DFT results

formula; system; theory; remark; mean travel of the anions relative to the cations [Å]; effective charge of an anion over its travel [e]
polar orthorhombic (Pca21) HfO2 with Y on 6.25% of the cation sites and compensating vacancies on 1.56% of the O sites; (111) film at +2% biaxial strain, one quasi-random Hf30Y2O63 cell, uniform polarization reversal with the polar and spacer layers swapping roles; r²SCAN+rVV10; -; 0.480; -1.93
ZrO₂:Ti (Pca2₁, Ti on 12.5% of cation sites); ε = -2% (biaxial), (001) film, Zr₂₈Ti₄O₆₄ SQS supercell, uniform P reversal, oxygen moving across the cation planes via a Pbcm structure; r²SCAN+rVV10; -; 0.668; -1.96
wurtzite AlN co-doped with In (12.5% of cation sites) and Gd (12.5% of cation sites); zero external stress, single Al₃₆In₆Gd₆N₄₈ SQS cell, concerted ferroelectric switching via layered hexagonal geometry; r²SCAN+rVV10; -; 1.200; -2.98
O-deficient orthorhombic Pca2_1 ZrO₂ with uncompensated vacancies on 3.12% of the O sites; film normal (111), +2% biaxial strain, Zr₃₂O₆₂ supercell, collective polarization reversal by polar-spacer layer role swap; r²SCAN+rVV10; -; 0.537; -2.02
ZrO₂:Ga (Pca2₁, 12.5% cation-site substitution, 3.12% of O sites vacant for charge balance); ε = +2% (biaxial), (111) film, Zr₂₈Ga₄O₆₂ SQS supercell, uniform P reversal, oxygen moving across the cation planes via a Pbcm structure; r²SCAN+rVV10; "the polar phase is strongly distorted; includes an atom's hop to another site"; 0.913; -2.01